Simulation summary

Task: estimate the optB88-vdW//r²SCAN+rVV10 result for the reaction aniline → NHPh* + H* (by N-H scission, opening one of the surface's Si-O bonds) on α-cristobalite SiO$_2$(101) surface with 4.9 Si-H groups per nm² (A = 1.63 nm² per cell) (remark: r2SCAN+rVV10 missed its lab check on barriers).
Answer: activation barrier (from the adsorbed state) 1.98 eV and transition-state energy (relative to the separated reactants) 1.40 eV

Task: estimate the HSE06-D3(BJ)//r²SCAN+rVV10 result for the reaction Si2H6(g) → Si2H5* + H* (dissociative adsorption) at the two atoms of one dimer (bare Si and bare Si) on clean Si(001)-2×1 (2.36 nm² cell) (remark: r2SCAN+rVV10 missed its lab check on barriers).
Answer: activation barrier (from the adsorbed state) 0.23 eV, transition-state energy (relative to the separated reactants) -0.60 eV, reverse barrier 2.09 eV and overall barrier (largest rise from any state to a later one) 0.23 eV